First-principles data

formula, system, theory, remark, solute segregation energy E_segr from the film's mid-thickness (negative for favourable segregation) [eV per Al]
a free-standing (111) film of 6 cation layers cut from polar orthorhombic (Pca21) ZrO2, "polar axis c, 1×2 cell, with 2 × (OH⁻ added on the positive face and H⁺ added on the negative face), doped with 2 Al for Zr and 1 O vacancy per 92 Å² cell, dopants in the outermost cation layer at the polarization's negative face", r²SCAN on r²SCAN+rVV10 geometries, the same calculation in r2SCAN+rVV10 missed its lab check; includes a lasting rearrangement of the host, -1.087